Computed values

1. isolated slab with 8 metal-atom layers built from bulk P21/c Hf0.5Zr0.5O2 in the (101) orientation, Hf/Zr alternating plane by plane, after adsorption of 3 H2O per side per 41 Å² cell: r2SCAN on r2SCAN+rVV10 geometries (remark: not checked against measurements; sensitive to the arrangement of H) magnitude of the vacuum-level step across the film 0.01 eV
2. unsupported (11-20) film of hexagonal (P-3m1) La2O3, 8 cation layers thick, indexed with a = 3.9 Å, b = 3.9 Å, c = 6.1 Å, coverage of 2 H2O per 41 Å² on each surface: r2SCAN on r2SCAN+rVV10 geometries (remark: not checked against measurements; sensitive to the arrangement of H) magnitude of the vacuum-level step across the film 0.01 eV
3. slab model of the antipolar orthorhombic Pbca HfO2 (010) surface (free-standing, 6 cation layers), orientation given for a 10.0 × 5.2 × 5.0 Å bulk cell, each surface with 2 NH in place of 2 O per 50 Å²: r2SCAN+rVV10 (remark: not checked against measurements; sensitive to the arrangement of H) magnitude of the vacuum-level step across the film 0.00 eV
4. (100) slab in vacuum with 8 cation layers cleaved from bulk rock-salt GaN (space group Fm-3m), 2×2 supercell, 2 H2O adsorbed on each surface per 36 Å² cell: LDA on r2SCAN+rVV10 geometries (remark: not checked against measurements; it may have no barrier to the lower form; sensitive to the arrangement of H; only metastable) magnitude of the vacuum-level step across the film 0.00 eV